First-principles data

| Crystal | Symmetry | System | Method | Remark | Result |
|---|---|---|---|---|---|
| In2GaAlN4 | Pm | neutral Ga vacancy, 32-atom cell, from the pure elements | MACE-MPA-0 (machine-learned potential) | - | defect formation enthalpy ΔH<sub>f</sub> 6.23 eV |
| rhombohedral AlBN<sub>2</sub> | #160 | (11-20) facet, 5.7 Å film | rev-vdW-DF2 | doubtful: it includes the strain energy of another functional's geometry | surface energy γ 0.64 J/m² |
| rhombohedral ordered AlP<sub>0.5</sub>As<sub>0.5</sub> | #160 | (11-20) facet, 6.0 Å film | PBE | - | surface energy γ 0.84 J/m² |
| tetragonal PtNiGeSi | #99 | - | PET-OMat-S (machine-learned potential) | - | formation energy -0.33 eV per atom |